{"formula": "bare NiSi(010), in the setting Pnma, whose b is the shortest axis", "case": "Cl atom (bonded to Ti, and to Si of the surface; one of 2 alike) of intact adsorbed TiCl4, coverage 0.89 per nm²", "xc": "RPBE ΔSCF on r2SCAN+rVV10 geometries", "remark": "not checked against measurements; the thin slab distorts; the surface is metastable, as it has a lower form; may be in another magnetic state; at best metastable, as a reacted form is lower", "Cl 2p3/2 XPS chemical shift referenced to Cl bonded to Ti in the free TiCl₄ molecule after addition of the adsorbate-free surface's work function [eV]": -2.16}
{"formula": "(101̄0) surface of AlN with one NH₂ group bonded to each outermost aluminum and one hydrogen atom to each outermost nitrogen", "case": "band of the N-H stretch of weakly hydrogen-bonded NH bonded to three Al (one mode per cell) at the reacting site after the step N-H* + SiMe3(NMe2) → N-SiMe3* + HNMe2, 0.9 nm² cell", "xc": "PBEsol", "remark": "the product may have lower forms", "bond length averaged over the stretching bonds [angstrom]": 1.037}
{"formula": "isolated neutral Sc–Kr diatomic system", "case": "lowest electronic state found, relative to the separate atoms", "xc": "scalar-relativistic ωB97M-V", "remark": "not checked against measurements", "pair interaction energy at an interatomic distance of 0.6 Å [eV]": 765.5, "pair interaction energy at an interatomic distance of 0.7 Å [eV]": 478.5, "pair interaction energy at an interatomic distance of 0.8 Å [eV]": 311.5, "pair interaction energy at an interatomic distance of 0.9 Å [eV]": 204.8, "pair interaction energy at an interatomic distance of 1 Å [eV]": 135.7, "pair interaction energy at an interatomic distance of 1.1 Å [eV]": 92.72}
{"formula": "one H2 molecule on free-standing monolayer 1H-WSe2 with two Se vacancies, one in each face and as close as they can be", "case": "in its physisorption well", "xc": "HSE06-D3(BJ) on r2SCAN+rVV10 geometries", "remark": "the molecule can also react with the sheet", "calculated Γ-point energy gap E_g in a supercell with 79 sheet atoms [eV]": 1.68}
{"formula": "Mn_Al at the Σ3 (112)[11̄0] STGB in CsCl-type RuAl", "case": "substituting on the most open Al site, one solute atom per 0.87 nm²", "xc": "r2SCAN", "remark": "not checked against measurements; the host has moments that may be an artifact", "energy change on moving the solute from a substitutional site in bulk RuAl to the segregation site [eV]": -0.11}
{"formula": "amorphous InGaZnO₄ quenched at 3 K/ps", "case": "O atom (bonded to 2 Ga and 1 Zn; 3.58 Å from the defect) at interstitial H (charge -1; as a hydroxyl; nearest metals Zn at 2.3 Å, Ga at 2.3 Å, In at 2.5 Å, Ga at 2.8 Å and In at 2.8 Å)", "xc": "HSE06 on r2SCAN geometries", "remark": "such values missed their lab check; a learned potential made the glass; it may ionize in a larger cell; metals trap two of the electrons, and in HSE06 such forms are almost never as stable as charge +1", "nuclear quadrupole coupling constant C_Q of ¹⁷O [MHz]": 5.75}
{"formula": "the gas-phase dissociative ionization e⁻ + Ir(PF3)2 → Ir(PF3) + PF3⁺ + 2 e⁻", "xc": "r2SCAN-D4//ωB97X-D3(BJ)", "remark": "not checked against measurements", "E_th (thermochemical, 0 K) [eV]": 12.80}
{"formula": "wurtzite Al₀.₆₇Sc₀.₃₃N(0001) film sandwiched between two Pt(111) electrodes under short-circuit boundary conditions", "case": "8 cation planes thick, ordered alloy with zigzag chains of the rarer cation, fcc Pt strained to fit the film, abrupt single-domain model, with Si in place of all the outermost cations at its top interface, polarized toward the top interface, at the interface that the polarization points toward", "xc": "r2SCAN+rVV10", "remark": "not checked against measurements; an electrode reconstructed; the film reconstructed here", "interfacial N–Pt contact density (N in the film, Pt in the electrode) [per nm²]": 3.6, "d_min(N_film–Pt_electrode) [angstrom]": 2.14, "⟨d⟩ of N(film)–Pt(electrode) contacts [angstrom]": 2.14, "interfacial Si–Pt contact density (Si in the film, Pt in the electrode) [per nm²]": 25.3, "d_min(Si_film–Pt_electrode) [angstrom]": 2.26, "⟨d⟩ of Si(film)–Pt(electrode) contacts [angstrom]": 2.45}
{"formula": "reaction Mo(PhEt)2* + O* → Mo(cyclo[C(CHCH3)CHCHCHCHCH])(PhEt)* + OH* on Mo(111)", "case": "PhEt: ethylbenzene", "xc": "r2SCAN+rVV10//rev-vdW-DF2", "remark": "this method puts whole depositions too far uphill", "energy change of the surface reaction, each species adsorbed on its own [eV]": -3.71}
{"formula": "the aqueous equilibrium [HfCl3(OH)(H2O)2] ⇌ [HfCl3(OH)2(H2O)]⁻ + H⁺", "xc": "ωB97M-V/SMD//B3LYP-D4 with 12 explicit outer waters plus a DLPNO-CCSD(T) correction found without them", "remark": "the same calculation in ωB97M-V/SMD missed its lab check; the method's mean absolute error on like measurements is 1.9 log units", "pK_a at 25 °C": 3.8}
{"formula": "isolated neutral B–Ar diatomic system", "case": "lowest electronic state found, relative to the separate atoms", "xc": "scalar-relativistic r2SCAN", "remark": "not checked against measurements", "pair interaction energy at an interatomic distance of 1.3 Å [eV]": 7.742, "pair interaction energy at an interatomic distance of 1.4 Å [eV]": 5.248, "pair interaction energy at an interatomic distance of 1.5 Å [eV]": 3.666, "pair interaction energy at an interatomic distance of 1.6 Å [eV]": 2.631, "pair interaction energy at an interatomic distance of 1.8 Å [eV]": 1.427, "pair interaction energy at an interatomic distance of 2 Å [eV]": 0.786}
{"formula": "gas-phase ion-pair dissociation e⁻ + TeOF → TeO⁺ + F⁻ + e⁻", "xc": "r2SCAN-D4//ωB97X-D3(BJ)", "remark": "not checked against measurements", "E_th (thermochemical, 0 K) [eV]": 9.88}
{"formula": "an isolated pair of neutral O and Na atoms", "case": "lowest electronic state found", "xc": "scalar-relativistic r2SCAN", "relative energy E_rel of the second-lowest vs. the lowest electronic configuration found at 1.6 Å [eV]": 0.58}
{"formula": "bixbyite In₂O₃", "sg": "#206", "case": "boron at the indium position (BIn), on the 24d site with 6 O neighbours at a mean 2.19 Å", "xc": "DD-RSH-CAM", "remark": "a charge may not be stable; the carriers may be the host's own; the host's gap may be too wide", "(3+/4+) transition level above the valence band [eV]": 1.34, "(3+/4+) transition level below the conduction band [eV]": 2.34, "(2+/3+) triple donor level above the valence band [eV]": 1.41, "(2+/3+) triple donor level below the conduction band [eV]": 2.27}
{"formula": "amorphous SiO₂ bearing 4.1 OH groups per square nanometer", "case": "C atom (in C7H11HfN; bonded to 3 H and N; one of 2 alike) of the adsorbed product of the step O-H* + O-Hf(C5H5)(NMe2)2* → (O)2Hf(C5H5)(NMe2)* + HNMe2 (earlier: HfCp(NMe2)3 binds at O-H and loses NMe2 as HNMe2), coverage 0.69 per nm²", "xc": "HSE06 ΔSCF on r2SCAN+rVV10 geometries", "remark": "its lab check passed, but had no case like this; one small patch, and a learned potential made the glass; the surface is metastable, as it has a lower form; the product may have lower forms", "binding energy E_b of the carbon 1s level with respect to the vacuum level of the surface without adsorbates (calibrated to one measured line) [eV]": 291.29}
{"formula": "loss of one Cl atom from adsorbed SiClN(CH₃)₂ to the Co/Si-terminated CoSi(100) surface, leaving SiN(CH₃)₂* and Cl*", "xc": "optB88-vdW//rev-vdW-DF2", "remark": "not checked against measurements", "energy change of the surface reaction, each species adsorbed on its own [eV]": 0.38}
{"formula": "amorphous HfO2 with 6.7 OH per nm²", "case": "1-hexyne adsorbed, 1.19 nm² cell", "xc": "HSE06-D3(BJ)//r2SCAN+rVV10", "remark": "not checked against measurements; one patch of a glass that a learned potential made", "molecular adsorption energy, E(surface + molecule) − E(surface) − E(molecule) [eV]": -1.14}
{"formula": "amorphous Ga-Zn oxide (Ga:Zn = 2:1)", "case": "O atom (bonded to 2 Ga and 1 Zn; 3.58 Å from the defect) at interstitial H (charge -1; as a hydroxyl; nearest metals Ga at 2.4 Å, Zn at 2.4 Å, Ga at 2.7 Å, Ga at 2.9 Å and Ga at 2.9 Å)", "xc": "HSE06 on r2SCAN geometries", "remark": "such values missed their lab check; a learned potential made the glass; metals trap two of the electrons, and in HSE06 such forms are almost never as stable as charge +1; includes a lasting rearrangement of the glass; the sign means little, as η is near 1", "nuclear quadrupole coupling constant C_Q of ¹⁷O [MHz]": -5.75}
{"formula": "the reaction MoO2Cl2* → MoOCl2* + O* on Si-terminated tetragonal MoSi2(112) precovered with 7.3 O per nm²", "case": "1.24 nm² cell", "xc": "harmonic transition-state theory on rev-vdW-DF2", "remark": "this method missed its lab check on clean surfaces' barriers; the layer has a lower arrangement that the search missed; the surface itself rearranges; may include a further rebuilding of the surface; only an estimate, as no saddle converged; may be too fast, as any rise to the separated fragments isn't counted", "log10(reaction probability per collision from the gas) at 300 °C, site blocking by the layer ignored": 0.0}
{"formula": "the gas-phase dissociation PtBr4 → PtBr3 + Br", "xc": "r2SCAN-D4//ωB97X-D3(BJ)", "remark": "not checked against measurements; a ground state's spin is unsure", "bond dissociation energy at 0 K [eV]": 1.92}
{"formula": "non-crystalline In-Ga oxide of metal composition In:Ga = 3:1", "case": "Ga atom (neighbours O at 1.81, 1.82, 1.85 and 1.91 Å; nearest metal In at 3.05 Å; 3.91 Å from the defect) at interstitial H (charge +1; as a hydroxyl; nearest metals In at 2.8 Å, Ga at 2.9 Å, In at 2.9 Å, In at 3.1 Å and In at 3.1 Å)", "xc": "HSE06 on r2SCAN geometries", "remark": "such values missed their lab check; a learned potential made the glass; includes a lasting rearrangement of the glass", "C_Q(⁷¹Ga) [MHz]": 21.1, "quadrupolar asymmetry": 0.51}
{"formula": "4H-SiC", "case": "zinc at the silicon position (ZnSi), 4H polytype, charge -1, spin 1/2, on the hexagonal site of Si, about Cs symmetry, nucleus: C with 4 Si at 1.89 to 1.90 Å, 2.93 Å from the atom with the most spin, mean of 2 alike", "xc": "r2SCAN on HSE06 geometries", "site spin magnetisation (Voronoi-cell integration) [electrons]": 0.055}
{"formula": "amorphous In-Ga-Zn oxide (In:Ga:Zn = 1:3:2)", "case": "O atom (bonded to 1 In and 2 Ga; 2.97 Å from the defect) at an O vacancy holding one H (charge +1; as H on metal; the missing O was bonded to 2 In and 1 Ga; nearest metals Ga at 1.8 Å, In at 2.1 Å, In at 2.2 Å, Ga at 3.1 Å and Ga at 3.2 Å)", "xc": "HSE06 on r2SCAN geometries", "remark": "such values missed their lab check; a learned potential made the glass", "nuclear quadrupole coupling constant C_Q of ¹⁷O [MHz]": 5.93}
{"formula": "Lu-doped wurtzite AlN with Lu on 50% of cation sites", "case": "stress-free, one quasi-random Al24Lu24N48 cell, single domain", "xc": "PBEsol", "remark": "not checked against measurements", "e33 [C/m²]": 2.83, "e31 [C/m²]": -0.77, "e15 [C/m²]": -0.18, "substrate-clamped piezoelectric coefficient (e31,f) [C/m²]": -3.09}
{"formula": "sinoite (Si₂N₂O)", "case": "carbon at the nitrogen position (CN), charge 0, spin 1/2, about C1 symmetry, nucleus: Si with 1 O at 1.62 Å and 3 N at 1.72 to 1.73 Å, 4.44 Å from the atom with the most spin", "xc": "PBEsol on HSE06 geometries", "remark": "the isotropic part lacks core polarization", "²⁹Si a_iso [MHz]": -6.86, "A_dip(²⁹Si) (A∥ = A_iso + 2A_dip) [MHz]": -0.88}
{"formula": "amorphous HfO2 on amorphous InGaZnO4", "case": "Zn atom (bonded to 4 O at 1.85 to 2.10 Å; 2.1 Å from the defect's centre; 1.4 Å into the amorphous HfO2 from the interface) at an O vacancy with added 2 F (charge 0; 0.8 Å into the amorphous HfO2 from the interface) in a stack", "xc": "HSE06", "remark": "one small model of the interface; includes a wider rearrangement of the stack; atoms move off their sites", "zinc partial atomic charge (IAO scheme, ground state) [e]": 1.52}
{"formula": "anatase polymorph of TiO₂ with 1 O-site vacancy and substitution of 2 Ti by Ga per 8 formula units", "case": "lowest arrangement found, stress-free, space group C2/m, the ideal anatase cell's axes a ≤ b", "xc": "PBEsol on r2SCAN+rVV10 geometries", "remark": "not checked against measurements; the anatase cell is probably only metastable", "a-axis Born effective charge averaged over the Ga atoms [e]": 3.70, "average Born effective charge of Ga along the b axis [e]": 2.82, "mean Z*_cc(Ga) [e]": 4.03, "a-axis Born effective charge averaged over the Ti atoms [e]": 5.89, "average Born effective charge of Ti along the b axis [e]": 5.30, "mean Z*_cc(Ti) [e]": 5.05}
{"formula": "reaction Ru(CH₂CHCH₂)₂* + O* → Ru(CH₂CHCH₂)(CH₂CCH₂)* + OH* on the Ru(0001) surface", "xc": "RPBE//rev-vdW-DF2", "remark": "this method puts whole depositions too far uphill", "energy change of the surface reaction, each species adsorbed on its own [eV]": 0.35}
{"formula": "Si2H6 adsorbed on Si(100)-(2×1), with one OH and one H on each dimer, and every OH on the same side of the row", "case": "coverage 0.85 per nm², intact", "xc": "RPBE-D3//r2SCAN+rVV10", "remark": "not checked against measurements; at best metastable, as a reacted form is lower in r2SCAN+rVV10", "binding energy to the surface (negative if bound) [eV]": -0.27}
{"formula": "pristine monoclinic ZrO₂(1̄11)", "case": "N atom (bonded to 2 C and Hf; one of 2 alike) of intact adsorbed Hf(NMe2)4, coverage 0.75 per nm²", "xc": "HSE06 ΔSCF on r2SCAN+rVV10 geometries", "remark": "not checked against measurements", "N 1s core-electron binding energy shift (ΔCEBE) relative to N coordinated by 2 C and one Hf in the free TDMAH molecule [eV]": -0.76}
{"formula": "clean strained-Si (001) surface (2×1, +3.0% in-plane strain)", "case": "reaction P (second layer) + Si (top layer) → P (top layer) + Si (second layer) (direct exchange between the top two layers; the two bonded atoms swap places directly, with no adatom or vacancy to help), 2.51 nm² cell", "xc": "transition-state theory on HSE06-D3(BJ)//r2SCAN+rVV10", "remark": "not checked against measurements; a bare dimer is flat rather than buckled in some state; its electronic state is in doubt; on this stretched face a flat dimer may be lower", "log10 of the rate constant in s⁻¹ at 400 °C": 2.8, "log10 of the rate constant in s⁻¹ at 600 °C": 5.1, "log10 of the rate constant in s⁻¹ at 800 °C": 6.5, "log10 of the rate constant in s⁻¹ at 1000 °C": 7.5}
{"formula": "isolated neutral I–Os diatomic system", "case": "lowest electronic state found, classical scattering by the repulsive part of the potential, by centre-of-mass energy", "xc": "scalar-relativistic PBE0", "remark": "not checked against measurements", "transport cross section at 100 eV [Å²]": 5.77, "transport cross section at 300 eV [Å²]": 3.80, "transport cross section at 1000 eV [Å²]": 2.19, "transport cross section at 3000 eV [Å²]": 1.23}